When Ag3PSe4 (Pmn2_1) is calculated with DFT (r2SCAN), the formation energy per atom is -0.16 eV per atom.

When NaPdAs (Cmcm) is calculated with DFT (r2SCAN), the magnetization M is 0.00 μ_B/atom.

We ran DFT (r2SCAN) on La4NiPtSb4 (P-6m2) and found that its formation energy per atom is -1.29 eV per atom.

We ran DFT-PBE on Ge3As4O12 (P-43m) and found that its calculated band gap Eg is 2.84 eV.

We ran r²SCAN+rVV10 on CsHgI3 (Pnma) and found that its magnetization M is 0.00 μ_B/atom.

We ran r²SCAN+U on LiNi3O4 (C2/m) and found that its formation energy per atom is -1.37 eV per atom.

When Yb2InBr5 (I4/mcm) is calculated with hybrid DFT (HSE06), the calculated minimum direct band gap is 2.57 eV.

We ran r²SCAN+rVV10 on SrNi6C2 (Fd-3m) and found that its magnetization M is 0.00 μ_B/atom.